Computed values

## BaMgBiF (P4/nmm), (100) surface, 7.0 Å film
r²SCAN results
conduction band minimum below the vacuum level: 2.55 eV

## MgBe2N2 (P-3m1), (10-11) surface, 11.4 Å film
HSE results
conduction band minimum below the vacuum level: 0.93 eV

## SrMg2As2 (P-3m1), (10-11) surface, 10.1 Å film
HISS results
conduction band minimum below the vacuum level: 1.96 eV

## (100)-oriented GaAl4N2P3 surface (I-4m2), film 7.2 angstroms in thickness
mBEEF results
conduction band minimum below the vacuum level: 4.10 eV

## (11-20)-oriented In5N2As2Sb surface (R3m), film 4.0 angstroms in thickness
r²SCAN results
conduction band minimum below the vacuum level: 3.74 eV

## PbAt2 (R-3m), two-dimensional (2D) nanosheet, 3 layers thick
rev-vdW-DF2 results
conduction band minimum below the vacuum level: 4.18 eV

## rubidium chromium selenide (RbCrSe2) (R-3m), (11-20) slab, film 7.6 angstroms in thickness
r2SCAN+rVV10 results
conduction band minimum below the vacuum level: 3.23 eV

## Mg2Cd3Se2Te3 (Cm), (010) surface, 6.7 Å film
r²SCAN results
conduction band minimum below the vacuum level: 3.46 eV